[HSE06 on r²SCAN geometries] InGaZnO4 in a low-density amorphous state at 4.75 g/cm³, In atom (neighbours O at 2.12, 2.12 and 2.13 Å; nearest metal In at 3.25 Å; 2.36 Å from the defect) with the most spin in its sphere at an O vacancy (charge +1; the missing O was bonded to 3 In and 1 Ga; nearest metals In at 2.3 Å, Ga at 2.3 Å, In at 2.4 Å, In at 2.5 Å and In at 3.6 Å) (remark: a learned potential made the glass; this form is never the stable one in HSE06): local s spin magnetization inside the PAW sphere = 0.092 electrons, p-projected spin density integrated over the atomic PAW sphere = 0.065 electrons, spin-up minus spin-down d occupation in the atom's PAW sphere = 0.010 electrons
[DFT-r2SCAN] amorphous gallium zinc oxide with an atomic Ga:Zn ratio of 5:1, Ga atom (neighbours O at 1.86, 1.92, 1.92, 2.04 and 2.13 Å; nearest metal Ga at 3.01 Å; 4.83 Å from the defect) at an O vacancy holding two H (charge +1; as H2; the missing O was bonded to 3 Ga; nearest metals Ga at 1.7 Å, Ga at 2.6 Å, Ga at 2.8 Å, Ga at 2.9 Å and Ga at 3.4 Å) (remark: a learned potential made the glass; this form is never the stable one in HSE06): local s spin magnetization inside the PAW sphere = 0.004 electrons, p-projected spin density integrated over the atomic PAW sphere = 0.002 electrons, spin-up minus spin-down d occupation in the atom's PAW sphere = 0.001 electrons